First-principles data

- O–H bond scission in adsorbed OH on Rh(111) with an O precoverage of 11.9 × 10^14 cm⁻², 1.01 nm² cell: harmonic transition-state theory on rev-vdW-DF2 (remark: this method missed its lab check on clean surfaces' barriers) log10 k_f(200 °C) in s⁻¹ -1.2, log10 k_f(300 °C) in s⁻¹ 1.3, log10 k_f(400 °C) in s⁻¹ 3.1, log10(k_rev/s⁻¹) at 300 °C, per site at unit coverages 6.1